compound; symmetry; system; theory; remark; surface energy σ [J/m²]
CaMnBi2; P4/nmm; (100) surface, 9.1 Å film; DFT (PBE); not the ground state; 0.47
Sn2PbSeTe2; P3m1; (11-20) surface, 6.6 Å film; PET-OMat-S (machine-learned potential); -; 0.34
magnesium zinc oxide MgZnO₂; #160; (112̄0) surface plane, film thickness 4.9 Å; rigid-ion Morse (force field); -; 1.29
ruthenium oxide RuO₂; #136; (100) surface plane, film thickness 4.5 Å; r2SCAN meta-GGA; doubtful: it includes the strain energy of another functional's geometry; 1.75
antifluorite K₂S(111) surface; -; film thickness 4.3 Å; DFT (PBE); -; 0.17
Li3Al2GaO6; C2/m; (010) surface, 8.5 Å film; PET-OMat-S (machine-learned potential); -; 1.83
intermetallic RuCu₂Al₆(101̄0) surface; #164; film thickness 7.1 Å; DFT (PBE); -; 1.42
niobium titanium oxide NbTiO₄; #65; (010) surface plane, film thickness 13.6 Å; DFT (PBE); -; 0.42
AsP; R3m; (11-20) surface, 5.4 Å film; DFT-LDA; doubtful: it includes the strain energy of another functional's geometry; 0.74
PbSnSe2; P4/nmm; (100) surface, 8.7 Å film; SCAN; doubtful: it includes the strain energy of another functional's geometry; 0.24
CoNiSi4; P4/mmm; (101) surface, 12.4 Å film; PW91; doubtful: it includes the strain energy of another functional's geometry; 1.27
hafnium nitride HfN; #194; (101̄0) surface plane, film thickness 5.5 Å; r2SCAN meta-GGA; doubtful: it includes the strain energy of another functional's geometry; 2.13